With HSE06 ΔSCF on r2SCAN+rVV10 geometries, we obtain for a Si atom (in C3H9Si; bonded to 3 C, and to Ge of the surface) of the adsorbed product of the step Ge-H* + SiMe3(NMe2) → Ge-SiMe3* + HNMe2 on H-terminated Ge(100)-(2×1) (one H per dimer atom) (adsorbed at an areal density of 0.78/nm²) (remark: not checked against measurements; the product may have lower forms) a Si 2p3/2 binding energy shift with respect to Si bound to one N and 3 C in gaseous (dimethylamino)trimethylsilane of -1.37 eV.
Calculations on wurtzite GaN doped with 8.33% B on the cation sites ((0001) thin film under -3% biaxial strain, one quasirandom Ga$_{44}$B$_{4}$N$_{48}$ supercell) with r2SCAN+rVV10 (remark: not checked against measurements) yield an a-axis length of 3.031 angstrom and a lattice parameter c of 5.171 angstrom.
Calculations on the gas-phase ion-pair formation e⁻ + TMDSO → CH3SiHOSiH(CH3)2⁺ (rearranged) + CH3⁻ + e⁻ (parent molecule: 1,1,3,3-tetramethyldisiloxane) with r2SCAN-D4//ωB97X-D3(BJ) (remark: not checked against measurements) yield a thermochemical threshold at 0 K of 9.98 eV.
With rev-vdW-DF2, we obtain for the reaction Ti(CH3)* → Ti* + CH3* on Si-terminated C54-TiSi2(111) (remark: this method puts whole depositions too far uphill) a reaction energy with each species adsorbed separately of 0.14 eV.
Calculations on NaCl-type GaN with Dy substituting 16.7% of the cations (unstressed, disorder represented by a single Ga$_{40}$Dy$_{8}$N$_{48}$ quasirandom cell) with GGA-PBEsol (remark: the same calculation in r2SCAN+rVV10 missed its lab check) yield a relative energy (wurtzite phase = 0) of 593.3 meV per formula unit.
With r2SCAN+rVV10, we obtain for a wurtzite ZnO(0001) film sandwiched between two Au(111) electrodes under short-circuit boundary conditions (8 cation planes thick, fcc Au strained to fit the film, abrupt single-domain model, at the interface that the polarization points toward) (remark: not checked against measurements; an electrode reconstructed) an interface distance d from the film's terminal cations to the electrode's first atomic layer of 2.38 angstrom, an out-of-plane buckling of the electrode's atomic layer adjacent to the film of 0.13 angstrom, a σ$_{Bader}$ (electrode half next to the interface) of -2.36 e/nm², a ⟨q$_{Bader}$⟩ of the film's outermost O atoms of -1.25 e and a maximum height of the film's O atoms above its outermost cation plane of -0.66 angstrom.
With HSE06 ΔSCF on r2SCAN+rVV10 geometries, we obtain for a C atom (bonded to 2 H, N and C; one of 4 alike) of intact adsorbed Hf(NEtMe)4 on hydroxylated monoclinic HfO2(-111), with 2.3 terminal OH and 2.3 bridging OH per nm² (coverage 0.76 per nm²) (remark: not checked against measurements) a C 1s BE shift from C with 2 H, N and C as bonded neighbors in TEMAH vapor of -0.61 eV.
With rev-vdW-DF2, we obtain for subsurface interstitial O under the Si-terminated NbSi2(10-12) surface (1.0 O atoms/nm², most stable site 2.15 to 4.3 Å deep) (remark: this method missed its lab check on pure metals) a reaction energy for H$_{2}$O(g) → O(absorbed) + H$_{2}$(g) (negative if exothermic) of 1.23 eV and an energy with respect to surface-adsorbed O of 2.78 eV.
With PBEsol ΔSCF on r2SCAN+rVV10 geometries, we obtain for a surface Si atom (bonded to 2 Si, and to N and F of the adsorbate; 2.9 Å below the adsorbate-free surface's top heavy atom) beside reacted NF3 (split into N (on Si) and 3 × F (on Si)) on OH- and H-passivated Si(100)-2×1 (one of each per dimer, OH lining one side of the row and H the other) (adsorbed at an areal density of 0.85/nm²) (remark: other products may be lower) a binding energy E$_{b}$ of the silicon 2p3/2 level with respect to the vacuum level of the surface without adsorbates (calibrated to one measured line) of 105.70 eV and a binding energy offset of the silicon 2p3/2 photoemission peak from the substrate's own peak of 1.99 eV.
With DD-RSH-CAM, we obtain for Ru on Ga's site in zinc-blende GaSb [F-43m] a highest stable charge state of 1 e.
Calculations on an O atom (bonded to 4 Zr at 2.16 to 2.34 Å; 2.4 Å into the monoclinic ZrO2 from the interface) in a stack of m-ZrO$_{2}$(001) on a-SiO$_{2}$ with r2SCAN ΔSCF on HSE06 geometries (remark: atoms' shifts narrowly missed their lab check; one small model of the interface) yield a ΔBE of O 1s (reference: mean line inside monoclinic ZrO$_{2}$) of 0.21 eV.
Calculations on an isolated system of one neutral fluorine atom and one neutral cadmium atom (lowest electronic state found, unrestricted calculation) with scalar-relativistic PBE0 (remark: unlike r2SCAN's) yield a net number of unpaired electrons at 0.25 Å of 1 and a net number of unpaired electrons at 0.3 Å of 1.